Simulation summary

AM05 predicts that As2Ga3In2Sb3 (R3m, no. 160) (+1% biaxial (10-10) strain at constant perpendicular cell length) has a calculated bandgap energy of 0.0 eV.
hybrid DFT (HSE06) gives Al3B2InP6 (P3m1, no. 156) a calculated bandgap energy of 0.3 eV.
hybrid DFT (HSE06) predicts that zinc-blende BeS (+1.5% equibiaxial strain in (001)) has a calculated bandgap energy of 4.0 eV. As measured, unstrained BeS (F-43m) has a band gap of 5.5 eV.
hybrid DFT (HSE06) gives Cu4ZnGe2 (P4/mmm) a calculated bandgap energy of 0.0 eV.
hybrid DFT (HSE06) predicts that brownmillerite In2O5Sr2 (Ima2, no. 46) (-2.4% equibiaxial strain in (100)) has a calculated bandgap energy of 2.2 eV.
DFT (PBEsol) predicts that GePtSrZn2 (I4mm, no. 107) has a calculated bandgap energy of 0.0 eV.
MS0 predicts that Pt5Zn3 (R-3m) has a calculated bandgap energy of 0.0 eV.
DFT (r2SCAN) gives Au2ClCsHRb3 (Pm, no. 6) a calculated bandgap energy of 2.5 eV.
hybrid DFT (HSE06) predicts that antiperovskite AlCGd3 (-3.6% equibiaxial strain in (001)) has a calculated bandgap energy of 0.0 eV.
DFT (PBEsol) predicts that O12SiSn5 (Cm, no. 8) has a calculated bandgap energy of 1.5 eV.
hybrid DFT (HSE06) predicts that Ga3AlAsSb3 (Pmm2) (-1.2% biaxial strain in the (100) plane) has a calculated bandgap energy of 1.0 eV.
SCAN gives ordered Sn0.2Si0.4Ge0.4 (Cm, no. 8) a calculated bandgap energy of 0.4 eV.